Within HSE, ordered Al2Sn0.5Si0.5Te (space group I-4) (remark: doubtful) is found to have an average electron effective mass of 0.35 m0.
CdZn3S3Te (space group R3m) was studied in N12, where its average electron effective mass equals 0.17 m0.
Ag3P11 (silver phosphide) (space group Cm) (at 1.5 GPa) was studied in vdW-DF3-opt1, where its average electron effective mass equals 0.49 m0.
Within r²SCAN, Ba2PbSi2O7 (space group I4/mmm) (at 10 GPa) is found to have an average electron effective mass of 1.18 m0.
Within r²SCAN, Hf2Ni2AlAs (space group I-42d) (+1% uniaxial strain along [001]) (remark: doubtful) is found to have an average electron effective mass of 0.53 m0.
CsH (cesium hydride) (space group Pm-3m) (+3% equibiaxial strain in (111), other strain components zero) was studied in WC (remark: doubtful), where its average electron effective mass equals 0.37 m0.
KLiCrO4 (potassium lithium chromium oxide) (space group I-4) (+2% (001) biaxial strain) was studied in MGGAC, where its average electron effective mass equals 4.60 m0.
BaCF (space group C2/m) (strained +3% in shear between [100] and [010]) was studied in N12, where its average electron effective mass equals 0.96 m0.
Within MS-B86bl, SrO2 (strontium oxide) (space group C2/c) (strained +2.25% in shear between [010] and [001]) (remark: doubtful: the differences between the cells may be largely numerical noise or rounding) is found to have an average electron effective mass of 1.04 m0.
YSc3InN5 (yttrium scandium indium nitride) (space group Imm2) was studied in BEEF-vdW, where its average electron effective mass equals 0.33 m0.
C3Cl3N3 (space group C2/c) (at 8 GPa) was studied in HSE06+D3, where its average electron effective mass equals 2.39 m0.
Ag3AlGa2S6 (silver aluminum gallium sulfide) (space group P31c) was studied in rSCAN, where its average electron effective mass equals 0.38 m0.